DFT results

With GGA-PBEsol, we obtain for tetragonal TiAg₅ (space group P4/mmm, #123) (on the lattice of HfAg5) (remark: without LO-TO splitting) a top zone-centre optical mode of 201 cm^-1. With GGA-PBEsol, we obtain for tetragonal BaAuSi₂Ge (space group I4mm, #107) (remark: without LO-TO splitting) a top zone-centre optical mode of 293 cm^-1.